Calculated properties

formula, space group, functional, theoretical electronic band gap [eV]
monoclinic Rb3SiTe3, No. 12, HSE06, 2.55